1. c-Si, interstitial carbon neighboring a substitutional germanium dopant, charge -1, spin 1/2, about Cs symmetry, nucleus: Si with 1 C at 1.80 Å and 3 Si at 2.32 to 2.44 Å, 2.72 Å from the atom with the most spin: DD-PBE0 on HSE06 geometries net spin on the atom (in its Voronoi cell) 0.020 electrons
2. 4H-CSi, copper-for-silicon substitution, 4H polytype, charge +1, spin 1, on the hexagonal site of Si, about C1 symmetry, nucleus: Si with 4 C at 1.86 to 1.89 Å, 1.86 Å from the atom with the most spin: r2SCAN on HSE06 geometries net spin on the atom (in its Voronoi cell) 0.009 electrons